DFT results

We ran rev-vdW-DF2 on a single Zn adatom on Si(100)-(2×1):H (1 H per Si dimer atom) (remark: the same calculation in r2SCAN+rVV10 missed its lab check on barriers) and found that its activation energy for adatom hopping along the easiest direction is 0.060 eV and its hopping diffusion barrier along the second easiest direction is 0.072 eV. When a single palladium atom on the (211) face of molybdenum is calculated with r2SCAN+rVV10 (remark: this method missed its lab check on barriers; the slab's magnetism may be an artefact), the activation energy for adatom hopping along the easiest direction is 0.302 eV and the hopping diffusion barrier along the second easiest direction is 1.280 eV.